DFT results

Calculations on CH₃C(C)CH₂* on Ru(101̄5) with RPBE//rev-vdW-DF2 (remark: the same calculation in rev-vdW-DF2 missed its lab check) yield a formation energy relative to CH₄(g) and H₂(g) of 3.76 eV.

With optB88-vdW//rev-vdW-DF2, we obtain for ring-C6 adsorbed on Mo(110) (ring-C6: a ring of bare carbon atoms) (remark: the same calculation in rev-vdW-DF2 missed its lab check) a formation energy relative to CH₄(g) and H₂(g) of 8.06 eV.

Calculations on one N atom replacing one O atom in a-InGaZnO₄ at a reduced density of 5.24 g/cm³ (O site originally coordinated by two Zn (1.86, 1.89 Å) and one In (2.05 Å), Fermi level at the CBM, referenced to ½N₂ and ½O₂) with HSE06 hybrid DFT (remark: a learned potential made the glass; not checked against measurements, and a related check on crystals missed; one site in one model) yield an E_f (q = +1) of 5.72 eV and an E_f (q = -1) of 3.72 eV.